DFT results

## clean C(100)-(2×1) surface of diamond, with symmetric dimers, after uptake of 23.7 H atoms/nm², lateral cell area of 1.01 nm²
r²SCAN+rVV10 results
remark: a rebuilt layer, which a real surface needn't reach; r2SCAN+rVV10's magnetism here may be an artefact
mean Bader charge of lifted surface C bonded to 3 H from the added atoms, before modification: -0.04 e
final mean Bader charge on lifted surface C with 3 bonds to added H: 0.03 e

## initially bare wurtzite ZnO(10-10), after adsorbing 4.5 HF per nm², 1.34 nm² cell
r²SCAN+rVV10 results
remark: a rebuilt layer, which a real surface needn't reach
mean Bader charge of lifted surface O bonded to 2 H from the added atoms, before modification: -1.24 e
final mean Bader charge on lifted surface O with 2 bonds to added H: -1.24 e

## NH2/NH-terminated a-Si3N4 with 3.4 HF/nm² adsorbed (rearranged structure), lateral cell area of 1.16 nm²
r²SCAN+rVV10 results
remark: a rebuilt layer, which a real surface needn't reach; one patch of a glass that a learned potential made
⟨q_Bader⟩ before modification, surface Si sites taking up 1 added F: 3.21 e
q_Si from Bader analysis, averaged over surface Si with 1 bonded added F, after modification: 3.26 e
average backbond length to N before the modification for surface Si bound to 1 of the added F (intact backbonds only): 1.713 Å
dbb(Si–N), mean over intact back bonds, after modification, surface Si bonded to 1 added F: 1.721 Å

## initially bare amorphous Al2O3, after replacing 7.2 O per nm² by 2 Cl each, 1.11 nm² cell
r²SCAN+rVV10 results
remark: a rebuilt layer, which a real surface needn't reach; one patch of a glass that a learned potential made
mean Bader charge of lifted surface Al bonded to 4 Cl from the added atoms, before modification: 2.58 e
final mean Bader charge on lifted surface Al with 4 bonds to added Cl: 2.47 e

## HF-adsorbed aminated monoclinic HfO2(001) (5.7 HF/nm² on a surface with 3.8 bridging NH2/nm² and 3.8 bridging OH/nm²), lateral cell area of 1.05 nm²
r²SCAN+rVV10 results
remark: a rebuilt layer, which a real surface needn't reach; the starting surface has a lower form
mean Bader charge of lifted surface N bonded to 1 H from the added atoms, before modification: -1.33 e
final mean Bader charge on lifted surface N with 1 bonds to added H: -1.12 e

## hydroxylated MgO(111), with 13.1 bridging OH per nm², after adsorbing 4.4 HF per nm², 0.92 nm² cell
r²SCAN+rVV10 results
remark: a rebuilt layer, which a real surface needn't reach
mean Bader charge of lifted surface O bonded to 1 H from the added atoms, before modification: -1.43 e
final mean Bader charge on lifted surface O with 1 bonds to added H: -1.23 e

## a rearranged form of bare β-Ga2O3(010), after adsorbing 10.2 HBr per nm², 1.37 nm² cell
r²SCAN+rVV10 results
remark: a rebuilt layer, which a real surface needn't reach
mean Bader charge of lifted surface Ga bonded to 3 Br from the added atoms, before modification: 1.88 e
final mean Bader charge on lifted surface Ga with 3 bonds to added Br: 1.53 e
mean d(Ga–O) of intact back bonds before modification (lifted surface Ga bearing 3 added Br): 1.829 Å
mean bond length after surface treatment for the retained back bonds to oxygen of a lifted surface gallium atom binding 3 added Br: 1.911 Å

## La2O3 (0001) facet (hexagonal phase, hydroxylated with OH, rearranged) after an areal HF uptake of 0.8 nm⁻², lateral cell area of 1.20 nm²
r²SCAN+rVV10 results
remark: a rebuilt layer, which a real surface needn't reach
⟨q_Bader⟩ before modification, surface O sites taking up 1 added H: -1.34 e
q_O from Bader analysis, averaged over surface O with 1 bonded added H, after modification: -1.29 e
average backbond length to La before the modification for surface O bound to 1 of the added H (intact backbonds only): 2.308 Å
dbb(O–La), mean over intact back bonds, after modification, surface O bonded to 1 added H: 2.543 Å

## H-terminated Si(111) (one H per top Si atom) with 0.9 H per nm² replaced by Br, lateral cell area of 1.15 nm²
r²SCAN+rVV10 results
⟨q_Bader⟩ before modification, surface Si sites taking up 1 added Br: 0.67 e
q_Si from Bader analysis, averaged over surface Si with 1 bonded added Br, after modification: 0.45 e
mean Si–Si back-bond length before modification, for back bonds that stay intact, surface Si bonded to 1 of the added Br: 2.346 Å
mean interatomic distance along intact Si–Si back bonds in the modified surface, for surface Si binding 1 added Br: 2.344 Å

## H/Ir(111) with 7.9 H atoms nm⁻² adsorbed on the originally clean surface, lateral cell area of 0.76 nm²
r²SCAN+rVV10 results
⟨q_Bader⟩ before modification, surface Ir sites taking up 1 added H: -0.07 e
q_Ir from Bader analysis, averaged over surface Ir with 1 bonded added H, after modification: 0.02 e
mean Ir–Ir back-bond length before modification, for back bonds that stay intact, surface Ir bonded to 1 of the added H: 2.699 Å
mean interatomic distance along intact Ir–Ir back bonds in the modified surface, for surface Ir binding 1 added H: 2.710 Å

## Cl adsorbed on clean InP(110), coverage 8.2 nm⁻², lateral cell area of 1.47 nm²
r²SCAN+rVV10 results
remark: a rebuilt layer, which a real surface needn't reach
⟨q_Bader⟩ before modification, surface P sites taking up 1 added Cl: -0.82 e
q_P from Bader analysis, averaged over surface P with 1 bonded added Cl, after modification: 0.24 e
average backbond length to In before the modification for surface P bound to 1 of the added Cl (intact backbonds only): 2.509 Å
dbb(P–In), mean over intact back bonds, after modification, surface P bonded to 1 added Cl: 2.646 Å

## Si0.5Ge0.5(100)-(2×1), with one H on each dimer atom, after replacing 0.8 H per nm² by Cl, 1.23 nm² cell
r²SCAN+rVV10 results
remark: one random arrangement of the alloy
⟨q_Bader⟩ before modification, surface Si sites taking up 1 added Cl: 0.96 e
q_Si from Bader analysis, averaged over surface Si with 1 bonded added Cl, after modification: 0.95 e
average backbond length to Ge before the modification for surface Si bound to 1 of the added Cl (intact backbonds only): 2.407 Å
dbb(Si–Ge), mean over intact back bonds, after modification, surface Si bonded to 1 added Cl: 2.406 Å

## initially bare TiN(100), after adsorbing 2.8 F per nm², 0.71 nm² cell
r²SCAN+rVV10 results
⟨q_Bader⟩ before modification, surface Ti sites taking up 1 added F: 1.84 e
q_Ti from Bader analysis, averaged over surface Ti with 1 bonded added F, after modification: 2.09 e
average backbond length to N before the modification for surface Ti bound to 1 of the added F (intact backbonds only): 2.092 Å
dbb(Ti–N), mean over intact back bonds, after modification, surface Ti bonded to 1 added F: 2.161 Å

## α-cristobalite SiO2(101) with 4.9 × 10^14 cm⁻² single silanols, after adsorbing 3.7 × 10^14 cm⁻² HF, lateral cell area of 1.63 nm²
r²SCAN+rVV10 results
⟨q_Bader⟩ before modification, surface O sites taking up 1 added H: -1.45 e
q_O from Bader analysis, averaged over surface O with 1 bonded added H, after modification: -1.21 e

## a rearranged form of bare C54-TiSi2(001), after adsorbing 0.6 H per nm², 1.57 nm² cell
r²SCAN+rVV10 results
⟨q_Bader⟩ before modification, surface Si sites taking up 1 added H: -0.52 e
q_Si from Bader analysis, averaged over surface Si with 1 bonded added H, after modification: 0.14 e
mean length of the intact back bonds to Si, Ti before the modification (surface Si bonded to 1 H of the added atoms): 2.619 Å
mean length of the intact back bonds to Si, Ti after the modification (surface Si bonded to 1 H of the added atoms): 2.604 Å

## Cl/Ag(100) with 12.0 Cl atoms nm⁻² adsorbed on the originally clean surface, lateral cell area of 1.33 nm²
r²SCAN+rVV10 results
remark: a rebuilt layer, which a real surface needn't reach
⟨q_Bader⟩ before modification, surface Ag sites taking up 1 added Cl: 0.02 e
q_Ag from Bader analysis, averaged over surface Ag with 1 bonded added Cl, after modification: 0.11 e
mean Ag–Ag back-bond length before modification, for back bonds that stay intact, surface Ag bonded to 1 of the added Cl: 2.878 Å
mean interatomic distance along intact Ag–Ag back bonds in the modified surface, for surface Ag binding 1 added Cl: 2.889 Å

## F-substituted monolayer MoS2 with 11.5 S atoms per nm² replaced, lateral cell area of 1.40 nm²
r²SCAN+rVV10 results
⟨q_Bader⟩ before modification, surface Mo sites taking up 3 added F: 1.33 e
q_Mo from Bader analysis, averaged over surface Mo with 3 bonded added F, after modification: 1.38 e
average backbond length to S before the modification for surface Mo bound to 3 of the added F (intact backbonds only): 2.403 Å
dbb(Mo–S), mean over intact back bonds, after modification, surface Mo bonded to 3 added F: 2.397 Å

## Cl/Al(110) with 4.4 Cl atoms nm⁻² adsorbed on the originally clean surface, lateral cell area of 0.90 nm²
r²SCAN+rVV10 results
⟨q_Bader⟩ before modification, surface Al sites taking up 1 added Cl: -0.07 e
q_Al from Bader analysis, averaged over surface Al with 1 bonded added Cl, after modification: 0.64 e
mean Al–Al back-bond length before modification, for back bonds that stay intact, surface Al bonded to 1 of the added Cl: 2.789 Å
mean interatomic distance along intact Al–Al back bonds in the modified surface, for surface Al binding 1 added Cl: 2.815 Å

## AlN(10-10), with one OH on each top Al and one H on each top N, after replacing 2.2 OH per nm² by F, lateral cell area of 0.93 nm²
r²SCAN+rVV10 results
remark: the starting surface has a lower form
⟨q_Bader⟩ before modification, surface Al sites taking up 1 added F: 2.52 e
q_Al from Bader analysis, averaged over surface Al with 1 bonded added F, after modification: 2.53 e
average backbond length to N before the modification for surface Al bound to 1 of the added F (intact backbonds only): 1.893 Å
dbb(Al–N), mean over intact back bonds, after modification, surface Al bonded to 1 added F: 1.886 Å

## Y2O3(111) (bixbyite phase, hydroxylated, 3.1 μ-OH/nm²) + 0.5 adsorbed HF/nm², lateral cell area of 1.94 nm²
r²SCAN+rVV10 results
⟨q_Bader⟩ before modification, surface O sites taking up 1 added H: -1.46 e
q_O from Bader analysis, averaged over surface O with 1 bonded added H, after modification: -1.36 e
average backbond length to Y before the modification for surface O bound to 1 of the added H (intact backbonds only): 2.216 Å
dbb(O–Y), mean over intact back bonds, after modification, surface O bonded to 1 added H: 2.464 Å

## initially bare RuAl(110), after adsorbing 16.0 Cl per nm², 1.00 nm² cell
r²SCAN+rVV10 results
remark: a rebuilt layer, which a real surface needn't reach; r2SCAN+rVV10's magnetism here may be an artefact
mean Bader charge of lifted surface Al bonded to 4 Cl from the added atoms, before modification: 1.72 e
final mean Bader charge on lifted surface Al with 4 bonds to added Cl: 2.46 e

## Cl/Pt(111) with 11.2 Cl atoms nm⁻² adsorbed on the originally clean surface, lateral cell area of 0.80 nm²
r²SCAN+rVV10 results
remark: a rebuilt layer, which a real surface needn't reach; r2SCAN+rVV10's magnetism here may be an artefact
mean Bader charge of lifted surface Pt bonded to 4 Cl from the added atoms, before modification: -0.06 e
final mean Bader charge on lifted surface Pt with 4 bonds to added Cl: 0.74 e

## HBr/a-InGaZnO4 (coverage 6.0 nm⁻², clean starting surface), lateral cell area of 1.16 nm²
r²SCAN+rVV10 results
remark: a rebuilt layer, which a real surface needn't reach; one patch of a glass that a learned potential made
mean Bader charge of lifted surface Zn bonded to 3 Br from the added atoms, before modification: 1.28 e
final mean Bader charge on lifted surface Zn with 3 bonds to added Br: 1.08 e
mean d(Zn–O) of intact back bonds before modification (lifted surface Zn bearing 3 added Br): 1.822 Å
mean bond length after surface treatment for the retained back bonds to oxygen of a lifted surface zinc atom binding 3 added Br: 2.000 Å

## Br-adsorbed Ge(100) (θ = 4.7 Br/nm², clean starting surface: p(2×2), buckled dimers), lateral cell area of 1.28 nm²
r²SCAN+rVV10 results
⟨q_Bader⟩ before modification, surface Ge sites taking up 1 added Br: 0.07 e
q_Ge from Bader analysis, averaged over surface Ge with 1 bonded added Br, after modification: 0.41 e
mean Ge–Ge back-bond length before modification, for back bonds that stay intact, surface Ge bonded to 1 of the added Br: 2.500 Å
mean interatomic distance along intact Ge–Ge back bonds in the modified surface, for surface Ge binding 1 added Br: 2.481 Å